First-principles data

SrCa<sub>2</sub>SnTe<sub>4</sub> [Fmm2, no. 42], (011) face; DFT-r2SCAN; surface energy 0.30 J/m2
LuYAl2O6 [No. 11]; DFT-HSE06; theoretical least direct gap 7.68 eV; theoretical band gap with spin-orbit coupling 7.62 eV
Mo<sub>2</sub>ReSi [P4<sub>2</sub>/mmc, no. 131], (211) face; RPBE; adsorption energy of N by RPBE -1.46 eV
TiSn<sub>2</sub>O<sub>6</sub> [Pbcn, no. 60]; DFT-HSE06; formation energy -2.16 eV/atom
Ag<sub>8</sub>MgAl<sub>7</sub>O<sub>16</sub> [R-3m, no. 166]; DFT-r2SCAN; bulk modulus 169 GPa
Ti<sub>2</sub>BiO [I4/mmm, no. 139]; DFT-r2SCAN; volume 20.3 Å³/atom
HfF3 [Pnma]; DFT-r2SCAN; formation energy -3.48 eV/atom
gallium orthovanadate (GaVO<sub>4</sub>) [P4<sub>2</sub>/mmc, no. 131]; DFT-r2SCAN; volume 11.2 Å³/atom
HfZr<sub>2</sub>Ni<sub>2</sub> [P4/mbm, no. 127], (001) face, no spin; DFT-r2SCAN; surface energy 1.93 J/m2
ScRu<sub>2</sub>Si<sub>2</sub> [I4/mmm, no. 139]; DFT-r2SCAN; shear modulus 72 GPa; Young's modulus 190 GPa
Na2CuP [Cmcm]; DD-r2SCANH with spin-orbit coupling; theoretical band gap 1.40 eV
Li<sub>2</sub>Rh<sub>2</sub>B [P4/mbm, no. 127]; DFT-r2SCAN; density 5.92 g/cm³; energy above competing phases 107 meV/atom; cohesive energy 4.37 eV/atom; states at Fermi level 0.42 per eV per atom